Computed values

| Crystal | System | Functional | Remark | Bader charge of C (ground state) [e] | Bader charge of C (with the core hole, counting its charge) [e] |
|---|---|---|---|---|---|
| (101) surface of α-cristobalite SiO₂ with Si-CH₃ groups at a coverage of 4.9 nm⁻² | surface C atom (bonded to 3 H, and to N of the adsorbate; 2.3 Å above the adsorbate-free surface's top heavy atom) beside reacted Sn(NMe2)4 (split into C7H21N3Sn (with CH3 from the slab, with no bond to the surface) and C2H6N (on Si)), coverage = 0.61/nm2 | r²SCAN on r²SCAN+rVV10 geometries | other products may be lower | 0.34 | -0.79 |